Relaxed structures from a DFT study of interstitial O near the interface of orthorhombic Hf0.5Zr0.5O2(100) on amorphous SiO2

They can include metastable forms and reference structures, such as a clean host or a free molecule. Learned potentials proposed many of the starting structures, and made any amorphous part.

A periodic cell (Hf25O175Si37Zr25, charge +1, net moment 1 μB), relaxed in r2SCAN:
262
Lattice="11.3069 0 0 0.0483 11.343 0 0 0 25.8547" pbc="T T T"
O 9.738 7.974 0.016
O 11.204 10.239 0.049
O 6.823 1.03 0.185
O 5.276 4.421 0.216
O 2.994 5.95 0.175
O 4.978 7.71 0.239
O 7.306 8.845 0.213
O 9.373 1.864 0.272
O 0.408 6.772 0.332
O 2.445 10.898 0.355
Zr 9.155 4.117 0.937
Zr 2.387 1.805 0.966
Hf 1.138 4.967 0.985
Hf 3.568 9.329 1.033
Zr 11.331 8.586 1.221
Zr 6.865 10.644 1.292
Hf 10.48 0.588 1.442
Hf 5.985 2.702 1.357
Hf 8.265 7.401 1.378
Zr 4.632 6.084 1.481
O 4.257 1.665 1.744
O 10.948 3.704 1.842
O 6.624 6.215 1.836
O 8.822 10.736 1.753
O 1.911 8.454 1.9
O 7.702 3.317 2.425
O 2.038 3.398 2.445
O 5.309 10.086 2.406
O 0.939 1.088 2.464
O 8.904 5.61 2.577
O 4.195 7.862 2.64
O 9.909 7.935 2.569
O 6.47 1.067 2.723
O 3.118 5.597 2.664
O 11.059 10.225 2.7
O 5.238 4.102 2.859
O 7.479 8.712 2.92
O 0.688 6.171 2.951
O 3.014 10.761 3.01
O 9.796 1.621 3.106
Zr 4.594 0.519 3.627
Zr 0.26 2.858 3.637
Zr 7.081 5.114 3.642
Zr 2.395 7.347 3.67
Zr 9.285 9.705 3.734
Hf 7.968 1.814 4.032
Hf 3.427 4.081 4.019
Hf 10.297 6.312 4.032
Hf 5.68 8.614 3.982
Hf 1.262 10.898 3.999
O 3.509 2.003 4.445
O 5.818 6.532 4.42
O 10.333 4.247 4.516
O 1.242 8.816 4.506
O 8.075 11.103 4.503
O 0.512 1.29 5.041
O 7.293 3.562 5.04
O 5.07 10.356 5.031
O 2.762 5.819 5.131
O 9.569 8.1 5.065
O 1.687 3.563 5.23
O 8.464 5.834 5.213
O 3.947 8.097 5.241
O 6.189 1.304 5.329
O 10.715 10.395 5.279
O 4.707 4.257 5.677
O 0.199 6.536 5.716
O 6.965 8.809 5.654
O 2.491 11.095 5.71
O 9.169 2.018 5.757
Zr 2.311 1.812 6.307
Zr 9.11 4.09 6.314
Zr 4.577 6.355 6.287
Zr 0.072 8.643 6.3
Zr 6.857 10.908 6.304
Hf 10.37 0.641 6.634
Hf 8.127 7.43 6.606
Hf 3.656 9.69 6.626
Hf 5.862 2.885 6.668
Hf 1.368 5.142 6.674
O 6.435 6.229 7.09
O 1.935 8.565 7.123
O 4.145 1.743 7.18
O 10.954 3.979 7.162
O 8.687 10.832 7.163
O 0.838 1.132 7.611
O 9.899 7.957 7.65
O 7.629 3.437 7.716
O 3.159 5.661 7.695
O 5.413 10.239 7.662
O 8.785 5.697 7.842
O 11.039 10.227 7.84
O 1.997 3.401 7.941
O 4.288 7.985 7.852
O 6.536 1.165 7.976
O 0.759 6.27 8.346
O 7.514 8.566 8.314
O 9.77 1.758 8.423
O 5.239 3.957 8.413
O 3.069 10.82 8.375
Zr 6.945 5.226 8.926
Zr 2.516 7.442 8.894
Zr 9.216 9.747 8.907
Zr 4.756 0.65 8.982
Zr 0.184 2.894 8.973
Hf 10.217 6.43 9.196
Hf 1.226 10.834 9.165
Hf 5.705 8.713 9.3
Hf 7.938 1.936 9.366
Hf 3.429 4.047 9.366
O 1.208 8.774 9.646
O 5.698 6.615 9.675
O 10.31 4.364 9.823
O 3.527 1.975 9.989
O 8.274 11.283 9.959
O 0.626 1.222 10.127
O 9.612 8.165 10.238
O 2.729 5.834 10.264
O 5.154 10.47 10.266
O 7.305 3.713 10.415
O 8.415 5.988 10.407
O 10.714 10.392 10.377
O 3.898 8.214 10.536
O 6.188 1.466 10.636
O 1.605 3.554 10.637
O 7.035 8.959 10.93
O 11.315 6.556 11.026
O 4.668 4.307 11.053
O 2.257 10.843 11.128
O 9.169 2.213 11.151
Zr 2.184 1.562 11.537
Zr 9.046 4.292 11.514
Zr 4.456 6.416 11.462
Zr 0.149 8.678 11.465
Hf 10.02 0.426 11.692
Zr 6.754 10.969 11.696
Hf 8.249 7.574 11.848
Hf 1.236 5.277 11.874
Hf 5.91 3.055 12.132
O 6.392 6.401 12.156
O 1.853 8.23 12.283
Hf 3.37 9.524 12.324
O 10.871 3.999 12.53
O 0.281 1.491 12.634
O 8.483 11.116 12.595
O 3.018 5.812 12.851
O 9.902 8.201 12.892
O 3.49 0.981 12.967
O 8.786 5.826 13.006
O 10.995 10.342 12.964
O 5.191 10.391 13.105
O 6.101 1.276 13.151
O 7.456 3.829 13.238
O 4.623 7.769 13.184
O 1.902 3.283 13.279
Si 0.287 2.883 13.438
O 7.298 8.319 13.527
O 4.536 3.422 13.586
Si 6.115 7.267 13.575
Si 4.811 0.506 13.8
O 0.807 5.861 13.792
Si 10.351 9.289 14.038
Si 7.819 5.173 14.162
O 2.711 9.872 14.175
Si 2.288 6.124 14.344
Si 3.168 3.507 14.404
O 6.496 6.051 14.621
O 0.325 8.712 14.821
O 11.053 2.688 14.896
O 9.219 9.605 15.147
O 2.894 4.883 15.195
O 2.562 7.448 15.199
Si 1.892 8.928 15.187
O 4.767 0.664 15.422
O 2.857 2.334 15.48
O 8.698 4.978 15.496
O 0.367 0.275 15.989
Si 11.067 1.749 16.214
Si 4.098 1.818 16.38
O 9.537 7.341 16.443
O 5.044 3.147 16.538
O 9.509 1.56 16.598
Si 9.231 8.929 16.64
Si 9.419 5.757 16.736
O 1.81 9.539 16.701
O 10.808 4.986 17.061
Si 0.569 10.474 17.155
O 0.546 2.602 17.341
O 7.489 3.066 17.309
O 7.806 9.122 17.439
O 10.475 9.66 17.405
Si 6.031 3.578 17.747
O 3.675 1.377 17.885
Si 8.684 2.152 17.852
Si 11.077 3.786 18.134
O 6.092 5.155 18.14
O 8.635 5.569 18.12
O 0.896 11.284 18.519
O 8.05 0.918 18.667
O 9.719 3.074 18.707
Si 7.087 8.896 18.906
Si 7.332 5.793 19.009
O 5.554 2.751 19.052
O 5.473 9.062 19.184
Si 4.254 1.839 19.348
O 7.304 7.362 19.324
O 0.654 4.307 19.354
O 1.252 6.892 19.692
O 7.804 9.935 19.916
Si 8.438 0.05 19.968
Si 0.307 10.927 19.98
O 0.523 9.351 20.141
O 10.065 11.259 20.064
O 4.727 0.536 20.154
O 3.281 2.647 20.382
O 7.461 5.013 20.414
Si 1.172 5.421 20.368
O 3.082 8.723 20.375
Si 1.556 8.219 20.578
Si 4.685 8.791 20.597
O 2.661 5.104 20.883
O 0.98 0.431 21.134
O 7.966 0.872 21.253
O 5.08 4.322 21.259
O 5.189 7.436 21.342
Si 3.555 3.89 21.419
Si 4.683 0.159 21.731
Si 6.594 4.586 21.704
O 0.231 5.487 21.692
O 5.035 9.926 21.71
O 1.164 7.895 22.125
O 7.23 3.235 22.302
O 3.252 0.444 22.374
Si 7.242 1.635 22.438
Si 1.673 0.637 22.555
O 5.75 1.03 22.583
O 6.538 5.767 22.82
Si 0.521 6.586 22.849
Si 5.496 7.009 22.873
O 3.295 3.648 23.009
O 1.323 2.102 23.165
O 4.141 6.645 23.663
O 10.467 6.768 23.697
O 6.188 8.222 23.728
O 1.225 10.885 23.662
O 8.123 1.35 23.777
O 1.663 6.152 23.901
Si 2.451 2.819 24.117
Si 2.887 6.896 24.675
O 3.227 1.662 24.936
O 2.698 8.426 25.179
Si 5.915 8.709 25.221
Si 1.132 11.077 25.243
Si 8.001 1.864 25.273
O 4.967 3.362 25.336
Si 10.251 6.435 25.277
O 1.905 3.565 25.519
O 10.739 4.792 25.538
O 7.522 3.37 25.634
O 5.248 10.134 25.621
O 0.588 1.198 25.78
O 8.688 5.893 25.811

A periodic cell (Hf25O175Si37Zr25, charge +2, net moment 2 μB), relaxed in r2SCAN:
262
Lattice="11.3069 0 0 0.0483 11.343 0 0 0 25.8547" pbc="T T T"
O 9.713 7.976 0.012
O 11.228 10.269 0.063
O 6.873 0.996 0.212
O 2.891 6.001 0.158
O 4.947 7.677 0.233
O 7.284 8.819 0.237
O 9.391 1.894 0.255
O 0.385 6.795 0.322
O 2.526 10.963 0.318
O 4.946 4.202 0.401
Zr 9.145 4.102 0.948
Hf 1.134 5.03 1.026
Hf 3.572 9.285 1.042
Zr 2.329 1.809 1.13
Zr 11.296 8.597 1.217
Hf 5.913 2.75 1.277
Zr 4.645 5.881 1.331
Zr 6.852 10.633 1.309
Hf 10.453 0.597 1.442
Hf 8.241 7.383 1.389
O 4.227 1.6 1.718
O 10.956 3.679 1.847
O 8.83 10.73 1.751
O 6.603 6.226 1.872
O 1.877 8.47 1.89
O 7.674 3.308 2.407
O 5.283 10.072 2.415
O 0.911 1.079 2.48
O 2.029 3.358 2.507
O 3.124 5.554 2.623
O 8.901 5.591 2.585
O 9.895 7.925 2.574
O 6.454 1.02 2.747
O 4.163 7.878 2.661
O 11.046 10.227 2.713
O 0.676 6.137 2.917
O 7.471 8.725 2.936
O 5.271 4.044 2.98
O 2.987 10.781 3.014
O 9.774 1.617 3.107
Zr 4.601 0.507 3.627
Zr 7.053 5.1 3.636
Zr 2.423 7.327 3.633
Zr 0.219 2.857 3.671
Zr 9.27 9.703 3.736
Hf 7.926 1.816 4.015
Hf 3.444 4.076 4.027
Hf 10.282 6.313 4.028
Hf 5.65 8.588 3.968
Hf 1.258 10.863 4.018
O 3.509 1.991 4.468
O 10.327 4.252 4.53
O 5.817 6.527 4.465
O 1.248 8.791 4.513
O 8.083 11.105 4.53
O 0.508 1.27 5.047
O 5.06 10.344 5.047
O 7.292 3.554 5.061
O 2.762 5.81 5.113
O 9.562 8.092 5.068
O 8.464 5.83 5.224
O 6.179 1.297 5.347
O 1.676 3.55 5.252
O 3.936 8.088 5.267
O 10.709 10.377 5.298
O 4.688 4.252 5.723
O 0.193 6.525 5.71
O 6.957 8.811 5.676
O 2.481 11.079 5.733
O 9.175 2.02 5.753
Zr 2.314 1.801 6.304
Zr 9.098 4.085 6.314
Zr 4.58 6.347 6.287
Zr 0.068 8.627 6.293
Zr 6.851 10.895 6.299
Hf 10.361 0.638 6.626
Hf 8.119 7.424 6.598
Hf 3.658 9.68 6.636
Hf 5.858 2.88 6.676
Hf 1.363 5.132 6.658
O 6.435 6.23 7.113
O 4.14 1.742 7.219
O 10.946 3.982 7.178
O 1.922 8.577 7.152
O 8.676 10.841 7.183
O 0.827 1.131 7.618
O 7.624 3.436 7.731
O 3.142 5.66 7.689
O 9.885 7.956 7.657
O 5.416 10.237 7.716
O 8.789 5.692 7.859
O 4.279 7.983 7.877
O 11.03 10.215 7.855
O 6.524 1.163 7.996
O 1.992 3.397 7.952
O 0.75 6.285 8.339
O 7.509 8.562 8.338
O 9.764 1.763 8.434
O 5.245 3.973 8.429
O 3.069 10.828 8.383
Zr 6.947 5.232 8.925
Zr 2.495 7.428 8.88
Zr 9.204 9.748 8.897
Zr 4.746 0.643 8.995
Zr 0.177 2.902 8.968
Hf 1.22 10.855 9.148
Hf 10.218 6.44 9.2
Hf 5.704 8.713 9.307
Hf 7.931 1.937 9.36
Hf 3.432 4.048 9.351
O 5.703 6.639 9.69
O 1.238 8.79 9.711
O 10.352 4.398 9.865
O 3.539 1.982 10.003
O 8.262 11.279 9.98
O 0.61 1.232 10.14
O 2.737 5.825 10.255
O 9.625 8.175 10.256
O 7.306 3.712 10.421
O 8.426 5.992 10.414
O 10.706 10.404 10.385
O 5.048 10.451 10.387
O 6.19 1.452 10.644
O 1.613 3.542 10.639
O 3.867 8.208 10.552
O 7.024 8.981 10.943
O 0.091 6.629 11.034
O 4.675 4.311 11.059
O 2.265 10.887 11.074
O 9.166 2.218 11.155
Zr 2.183 1.581 11.53
Zr 9.038 4.295 11.525
Zr 4.47 6.401 11.466
Zr 0.112 8.737 11.459
Hf 10.033 0.455 11.697
Zr 6.798 10.986 11.714
Hf 8.237 7.572 11.846
Hf 1.224 5.252 11.851
Hf 5.919 3.058 12.12
Hf 3.555 9.646 12.116
O 6.405 6.388 12.16
O 1.937 8.407 12.383
O 10.869 3.994 12.531
O 8.51 11.135 12.626
O 0.283 1.488 12.655
O 2.989 5.839 12.817
O 3.505 0.897 12.943
O 9.884 8.215 12.879
O 8.794 5.83 13.01
O 11.001 10.334 12.969
O 6.122 1.284 13.157
O 7.457 3.835 13.239
O 4.641 7.775 13.157
O 5.234 10.383 13.168
O 1.902 3.274 13.278
Si 0.283 2.886 13.449
O 7.307 8.313 13.53
O 4.521 3.385 13.567
Si 6.12 7.265 13.577
Si 4.839 0.521 13.813
O 0.798 5.864 13.774
Si 10.321 9.292 14.039
O 2.578 9.803 13.969
Si 7.822 5.177 14.168
Si 2.28 6.117 14.321
Si 3.165 3.498 14.4
O 6.493 6.049 14.624
O 0.282 8.661 14.809
O 11.042 2.715 14.905
Si 1.848 8.889 15.118
O 2.907 4.888 15.168
O 2.565 7.444 15.172
O 9.215 9.623 15.162
O 4.759 0.681 15.43
O 2.848 2.336 15.48
O 8.701 4.989 15.499
O 0.365 0.303 15.973
Si 11.051 1.767 16.218
Si 4.09 1.839 16.391
O 9.544 7.354 16.449
O 5.027 3.172 16.55
O 9.496 1.568 16.599
O 1.862 9.601 16.58
Si 9.421 5.77 16.74
Si 9.261 8.944 16.658
O 10.81 4.997 17.057
Si 0.617 10.498 17.124
O 0.535 2.606 17.348
O 7.473 3.077 17.304
O 10.542 9.657 17.384
O 7.854 9.154 17.473
Si 6.024 3.593 17.761
O 3.654 1.395 17.888
Si 8.67 2.166 17.852
Si 11.067 3.797 18.133
O 8.634 5.578 18.119
O 6.093 5.165 18.173
O 0.994 11.271 18.496
O 8.036 0.935 18.672
O 9.706 3.091 18.702
Si 7.127 8.92 18.937
Si 7.344 5.81 19.027
O 5.547 2.746 19.055
O 5.509 9.079 19.201
O 0.652 4.318 19.345
O 7.335 7.38 19.34
Si 4.238 1.849 19.351
O 1.204 6.928 19.669
O 7.857 9.961 19.944
Si 8.491 0.08 19.962
Si 0.366 10.967 19.959
O 10.13 11.334 19.98
O 4.674 0.53 20.149
O 0.539 9.395 20.158
Si 1.162 5.453 20.337
O 3.275 2.676 20.387
O 7.486 5.039 20.434
O 3.086 8.704 20.363
Si 1.548 8.234 20.573
Si 4.692 8.778 20.593
O 2.678 5.167 20.803
O 1.041 0.464 21.134
O 5.1 4.341 21.23
O 8.074 0.907 21.262
O 5.193 7.426 21.341
Si 3.567 3.963 21.357
Si 4.708 0.147 21.722
Si 6.608 4.601 21.713
O 0.24 5.483 21.675
O 5.023 9.913 21.709
O 1.135 7.905 22.113
O 7.238 3.242 22.295
O 3.313 0.468 22.445
Si 7.293 1.644 22.427
O 5.814 0.999 22.527
Si 1.725 0.622 22.567
O 6.516 5.764 22.841
Si 0.491 6.593 22.832
Si 5.48 7.012 22.883
O 3.269 3.79 22.965
O 1.418 2.074 23.254
O 4.107 6.675 23.657
O 10.438 6.752 23.688
O 6.18 8.219 23.736
O 1.251 10.889 23.671
O 8.14 1.361 23.783
O 1.638 6.162 23.876
Si 2.454 2.994 24.075
Si 2.842 6.936 24.658
O 3.56 1.89 24.884
O 4.847 2.268 24.866
O 2.665 8.469 25.158
Si 5.898 8.682 25.236
Si 7.997 1.866 25.28
Si 10.232 6.434 25.276
Si 1.171 11.076 25.261
O 1.958 3.516 25.543
O 7.469 3.361 25.628
O 10.75 4.799 25.561
O 5.241 10.114 25.636
O 0.663 1.219 25.782
O 8.68 5.878 25.821

A periodic cell (Hf25O175Si37Zr25), relaxed in r2SCAN:
262
Lattice="11.3069 0 0 0.0483 11.343 0 0 0 25.8547" pbc="T T T"
O 9.706 7.965 0.014
O 2.887 5.996 0.129
O 11.225 10.245 0.06
O 7.021 0.928 0.193
O 9.452 1.907 0.215
O 4.944 7.646 0.222
O 7.288 8.801 0.224
O 4.955 4.226 0.327
O 0.388 6.797 0.297
O 2.51 10.93 0.353
Zr 9.109 4.09 0.936
Hf 1.125 5.034 1.028
Hf 3.573 9.271 1.038
Zr 2.299 1.838 1.113
Hf 5.811 2.649 1.068
Zr 11.282 8.581 1.228
Zr 4.628 5.84 1.33
Zr 6.852 10.605 1.317
Hf 10.447 0.585 1.436
Hf 8.225 7.373 1.389
O 4.141 1.657 1.839
O 10.928 3.696 1.844
O 8.839 10.704 1.751
O 6.578 6.249 1.868
O 1.869 8.457 1.87
O 7.626 3.299 2.355
O 5.246 10.066 2.399
O 0.882 1.073 2.484
O 1.977 3.364 2.523
O 3.039 5.551 2.577
O 8.872 5.588 2.576
O 9.862 7.926 2.576
O 6.422 0.995 2.693
O 4.145 7.859 2.658
O 11.04 10.214 2.712
O 5.206 4.125 2.944
O 0.63 6.171 2.91
O 7.442 8.751 2.912
O 2.968 10.762 3.048
O 9.742 1.62 3.08
Zr 4.575 0.52 3.621
Zr 7.007 5.082 3.595
Zr 2.396 7.328 3.622
Zr 0.186 2.856 3.663
Zr 9.254 9.709 3.73
Hf 7.88 1.826 3.96
Hf 3.414 4.078 4.003
Hf 10.245 6.314 4.027
Hf 5.625 8.588 3.956
Hf 1.238 10.87 4.019
O 3.481 2.002 4.488
O 10.3 4.256 4.52
O 5.806 6.535 4.465
O 1.223 8.789 4.502
O 8.056 11.115 4.499
O 0.479 1.276 5.045
O 7.26 3.55 5.031
O 5.041 10.339 5.033
O 2.745 5.811 5.094
O 9.541 8.092 5.062
O 8.436 5.826 5.219
O 6.146 1.301 5.311
O 1.64 3.56 5.252
O 3.915 8.089 5.257
O 10.685 10.38 5.289
O 9.143 2.021 5.724
O 4.665 4.257 5.711
O 0.171 6.525 5.706
O 6.949 8.817 5.654
O 2.45 11.084 5.743
Zr 2.288 1.815 6.3
Zr 9.073 4.08 6.297
Zr 4.563 6.349 6.272
Zr 0.054 8.63 6.288
Zr 6.833 10.9 6.275
Hf 10.333 0.648 6.615
Hf 8.097 7.426 6.589
Hf 3.64 9.684 6.62
Hf 5.833 2.883 6.657
Hf 1.343 5.14 6.656
O 6.409 6.238 7.109
O 1.911 8.563 7.128
O 4.12 1.746 7.195
O 10.923 3.986 7.165
O 8.658 10.838 7.162
O 0.8 1.139 7.613
O 9.87 7.958 7.643
O 7.598 3.441 7.714
O 3.126 5.667 7.686
O 5.394 10.243 7.664
O 8.76 5.696 7.848
O 11.016 10.226 7.838
O 1.974 3.403 7.947
O 4.267 7.989 7.866
O 6.513 1.17 7.974
O 0.735 6.279 8.342
O 7.495 8.569 8.322
O 9.739 1.767 8.416
O 5.221 3.965 8.422
O 3.051 10.823 8.387
Zr 6.926 5.233 8.918
Zr 2.493 7.445 8.883
Zr 9.194 9.753 8.893
Zr 4.735 0.65 8.972
Zr 0.159 2.9 8.96
Hf 1.199 10.847 9.149
Hf 10.193 6.439 9.183
Hf 5.688 8.722 9.295
Hf 7.912 1.942 9.356
Hf 3.409 4.056 9.353
O 1.2 8.79 9.65
O 5.685 6.625 9.687
O 10.294 4.376 9.822
O 3.512 1.985 9.987
O 8.254 11.292 9.957
O 0.606 1.23 10.13
O 9.598 8.176 10.237
O 2.72 5.843 10.263
O 5.141 10.476 10.273
O 7.291 3.721 10.422
O 8.399 6 10.41
O 10.695 10.403 10.373
O 6.172 1.476 10.641
O 1.587 3.567 10.634
O 3.883 8.222 10.551
O 7.019 8.969 10.941
O 11.306 6.572 11.019
O 9.16 2.226 11.146
O 4.65 4.311 11.059
O 2.251 10.86 11.134
Zr 2.178 1.574 11.525
Zr 9.038 4.304 11.504
Zr 4.455 6.423 11.459
Zr 0.138 8.693 11.453
Hf 10.014 0.445 11.683
Zr 6.744 10.982 11.692
Hf 8.243 7.588 11.844
Hf 1.231 5.297 11.858
Hf 5.907 3.071 12.127
O 6.389 6.405 12.165
O 1.833 8.254 12.297
Hf 3.363 9.532 12.309
O 10.869 4.022 12.52
O 0.276 1.513 12.637
O 8.477 11.133 12.591
O 3.005 5.84 12.846
O 9.897 8.22 12.895
O 3.485 1.029 12.974
O 8.789 5.842 13.005
O 10.993 10.365 12.96
O 5.171 10.415 13.106
O 6.097 1.295 13.159
O 7.459 3.841 13.244
O 4.622 7.777 13.192
O 1.915 3.312 13.264
Si 0.3 2.914 13.419
O 7.295 8.329 13.533
O 4.554 3.463 13.603
Si 6.114 7.275 13.579
Si 4.8 0.531 13.8
O 0.794 5.885 13.786
Si 10.352 9.313 14.031
Si 7.824 5.188 14.16
O 2.713 9.897 14.175
Si 2.273 6.156 14.335
Si 3.173 3.545 14.394
O 6.503 6.063 14.63
O 0.321 8.75 14.834
O 11.106 2.746 14.893
O 9.225 9.628 15.148
O 2.887 4.918 15.188
O 2.547 7.474 15.203
Si 1.892 8.963 15.188
O 4.758 0.691 15.428
O 2.871 2.384 15.487
O 8.713 5.004 15.495
O 0.404 0.316 15.986
Si 11.12 1.798 16.197
Si 4.102 1.852 16.388
O 9.562 7.369 16.467
O 9.557 1.628 16.562
O 5.075 3.156 16.578
Si 9.258 8.961 16.641
Si 9.44 5.779 16.732
O 1.819 9.576 16.709
O 10.836 5.017 17.056
Si 0.588 10.524 17.165
O 0.6 2.643 17.329
O 7.521 3.049 17.361
O 7.834 9.153 17.439
O 10.49 9.711 17.409
Si 6.063 3.551 17.8
O 3.65 1.42 17.892
Si 8.755 2.16 17.852
Si 11.127 3.819 18.124
O 8.657 5.561 18.113
O 6.121 5.123 18.215
O 0.851 0.023 18.519
O 8.203 0.867 18.631
O 9.782 3.09 18.71
Si 7.143 8.912 18.912
Si 7.378 5.798 19.033
O 5.588 2.681 19.081
O 5.529 9.063 19.189
O 0.721 4.342 19.332
O 7.365 7.373 19.31
Si 4.246 1.823 19.366
O 1.34 6.915 19.695
O 7.881 9.94 19.923
Si 8.538 0.048 19.977
Si 0.405 10.979 20.011
O 4.625 0.471 20.135
O 0.657 9.404 20.085
O 10.157 11.25 20.181
O 3.334 2.66 20.44
Si 1.212 5.446 20.37
O 3.156 8.721 20.449
O 7.544 5.064 20.456
Si 1.616 8.241 20.592
Si 4.766 8.779 20.614
O 2.678 5.106 20.936
O 1.114 0.471 21.164
O 8.03 0.941 21.191
O 5.15 4.362 21.2
O 5.263 7.416 21.337
Si 3.637 3.93 21.435
O 0.213 5.526 21.647
Si 4.745 0.13 21.72
Si 6.649 4.613 21.722
O 5.168 9.915 21.703
O 1.101 7.942 22.105
O 7.291 3.263 22.298
Si 7.308 1.662 22.405
O 3.362 0.352 22.484
O 5.813 1.07 22.463
Si 1.793 0.625 22.611
Si 0.476 6.616 22.826
O 6.542 5.758 22.862
Si 5.502 7.003 22.891
O 3.464 3.737 23.055
O 1.572 2.094 23.273
O 4.108 6.673 23.622
O 8.187 1.331 23.726
O 10.427 6.759 23.683
O 6.191 8.211 23.74
O 1.251 10.898 23.684
O 1.645 6.178 23.834
Si 2.626 2.952 24.179
Si 2.848 6.934 24.64
O 3.536 1.868 25.077
O 2.681 8.468 25.128
O 4.98 1.719 25.178
Si 8.067 1.845 25.231
Si 5.895 8.66 25.244
Si 10.22 6.427 25.276
Si 1.176 11.061 25.278
O 7.509 3.332 25.541
O 1.929 3.54 25.557
O 10.727 4.805 25.554
O 5.24 10.087 25.644
O 0.651 1.199 25.781
O 8.654 5.879 25.809
